Calculated properties

- Al3Sc [Pm-3m], randomly distributed Zn_Al substitutional defects, 8% of Al sites, equivalent to 5.8 per 100 total lattice sites: PBEsol root-mean-square displacement of atoms from their ideal lattice positions 0.02 Å, ε_max, largest principal strain against the volume-matched perfect crystal, in any cell, ±2 pp 0.1 %
- Si, complex formed by gold on a lattice site and an interstitial manganese atom, minimum-energy configuration at every charge state: DD-r2SCAN (1+/0) level relative to the valence band maximum 0.47 eV, pressure coefficient of the energy separation from the VBM up to the (+1/0) level 1 meV/GPa, pressure coefficient of the (+1/0) transition level relative to the conduction band, as depth below the CBM -18 meV/GPa
- Ni [Fm-3m], (701)-oriented surface, unreconstructed (100) vicinal: r2SCAN+rVV10 on rescaled PBEsol geometries (remark: not checked against measurements) electron work function 4.85 eV; vs observed: Ni (Fm-3m): work function 5.15 eV (clean metal electrode)
- amorphous In-Ga oxide (In:Ga = 2:1), Ga atom (bonded to 5 O; 3.61 Å from the defect) at interstitial H (charge -1; as a hydroxyl; nearest metals Ga at 2.4 Å, In at 2.7 Å, In at 2.8 Å, Ga at 2.8 Å and In at 3.0 Å): HSE06 on r2SCAN geometries (remark: such values missed their lab check; a learned potential made the glass; it may ionize in a larger cell; metals trap two of the electrons, and in HSE06 such forms are almost never as stable as charge +1; the sign means little, as η is near 1) ⁷¹Ga quadrupole coupling C_Q (eQV_zz/h) 14.0 MHz
- Si–O scission in SiO2 by F⁻(aq) with NH4⁺(aq) (cluster model: Si(OSiH3)3-OH), reactants plus 3 explicit H2O, preformed etchant complex conc. 1 M, associative mechanism: ωB97M-V/SMD//B3LYP-D4 (remark: this method missed its lab check; the change with temperature is unreliable) Δ‡G at 80 °C (greatest increase from the reactants or any preceding local minimum) 68.1 kJ/mol, log10 of the pseudo-first-order Eyring rate constant per bond in s⁻¹ at 80 °C and 1 mol/L preassociated etchant 2.8
- the reaction 1/2 [ScI3]2(g) + 6 SiH2I2(g) → ScSi(s) + 5 SiHI3(g) + 7/2 H2(g): CCSD(T) with measured sublimation enthalpies and rev-vdW-DF2's formation energy of the solid ΔHr at 298 K 1.11 eV
- freestanding (201)-oriented antipolar Pbca Hf0.5Zr0.5O2 thin film with a thickness of 8 cation layers, Miller indices referred to a 10.0 × 5.2 × 5.1 Å cell, alternating Hf and Zr planes, 6 H2O adsorbed per 75 Å² cell on each surface: one-shot HSE06 on r2SCAN+rVV10 orbitals and geometries (remark: not checked against measurements; some molecules are loosely bound and turn easily; sensitive to the arrangement of H; the k-mesh can miss a band edge) bulk-referenced EA on the higher-vacuum-level side of the slab 2.05 eV, E_vac − E_CBM(bulk) at the face with the lower vacuum level 1.82 eV
- amorphous oxide with a metal composition of In:Ga:Zn = 1:2:1, Ga atom (neighbours O at 1.79, 1.85, 1.85 and 2.00 Å; nearest metal Ga at 2.84 Å; 3.05 Å from the defect) at an O vacancy (charge +2; the missing O was bonded to 1 In and 2 Ga; nearest metals Ga at 2.0 Å, In at 2.4 Å, Ga at 3.0 Å, Ga at 3.1 Å and Ga at 3.2 Å): LAK ΔSCF on r2SCAN geometries (remark: not checked against measurements; a learned potential made the glass; without the cell's charged background, about 0.2 eV higher per unit of positive charge) Ga 2p XPS binding energy shift vs. the mean over Ga atoms in the defect-free film 0.22 eV